Cu$_{16}$GaAl$_{15}$Se$_{16}$S$_{16}$ [C2] / r2SCANh / ΔH$_{f}$ -0.90 eV atom⁻¹